At the PBEsol+DMFT level, CaRh2Sn7 (I4/mmm) shows a largest paramagnetic-state d-shell local moment at long times of 0.039 μ_B, a maximum instantaneous local moment of a d shell of 1.122 μ_B and a m*/m_band of 1.021.

At the SevenNet-l3i5 (machine-learned potential) level, Cu2MnGeS2Te2 (C2) shows a modulus of rigidity (Hill average) of 17.56 GPa, a Hill-averaged Young's modulus of 48.26 GPa, a Poisson's ratio (Voigt–Reuss–Hill average) of 0.374, an aggregate compressional wave velocity VP of 4.144 km/s, a transverse elastic wave velocity in the polycrystal of 1.858 km/s and a Debye temperature derived from elastic moduli of 218.1 K.

At the HSE06+D3(BJ) level, TiSn3S5Te3 (P3m1) (remark: doubtful: it includes the strain energy of another functional's geometry) shows a formation energy from the elements of -0.54 eV atom⁻¹.

According to PBEsol, Fe3MnCo2Ni6 (Pm) has a mean distance d_avg of the 12 nearest atoms from the Mn site of 2.495 Å.

At the OFR2 level, Y2N (P63mc) shows a calculated energy gap of 0.00 eV.

At the SCAN level, MoCoSi4 (R-3m) (remark: doubtful: it includes the strain energy of another functional's geometry) shows a formation energy from the elements of -0.19 eV atom⁻¹.

At the r2SCAN level, In2Li2SrP2 (R-3m) (on the lattice of Na2Li2SrP2) shows an electronic DOS in a window of about ±0.2 eV centered on the Fermi energy of 0.338 states/eV per atom.

According to LC-ωPBE, Mg2GeSe4 (Fd-3m) (+1.5% biaxial strain in the (001) plane) (remark: doubtful: the cell may not be fully relaxed) has an average of the two in-plane principal stresses (tension taken as positive) of 1.075 GPa.

According to PBEsol, Mg2Zn2CdSe4Te (Cm) (Cm configuration, 50% heteroatomic pairs) has a V/N of 26.2 Å³/atom.

At the r2SCAN level, KHBr2 (I4/mcm) (applied [001]–[100] shear of +1.5%) shows an average electron effective mass of 0.36 m0.

At the HSE06+D3 level, CTe2 (Pbcn) (+1.2% biaxial strain in the (001) plane) (remark: doubtful) shows an average electron effective mass of 0.77 m0.

According to RPA@r²SCAN, HfAuCuIn (F-43m) has a formation energy from the elements of -0.28 eV atom⁻¹.